When a (110) slab of tetragonal AlHfC2 [P4/mmm] (film thickness 13.5 Å) is calculated with HSE (remark: doubtful: it includes the strain energy of another functional's geometry), the E_surf is 1.32 J/m^2.
We ran r²SCAN on a (11-20) slab of rhombohedral NbTaCr2C4 [R-3m] (film thickness 4.6 Å) and found that its ⟨dNN⟩ is 2.061 Å, its distance between the top and bottom atomic planes of the slab is 3.132 Å and its minimum interatomic distance is 1.987 Å.
We ran r²SCAN on a (110) film of RhCo (about 9 Å thick ({100} on the underlying cubic axes), with Nb for the outermost Co) and found that its net spin moment is 0.75 μB per atom.
When the (10-10) surface of Rb2LiCrBr6 [P-3m1] (18.9 Å film) is calculated with GGA-PBEsol, the E_surf is 0.10 J/m^2.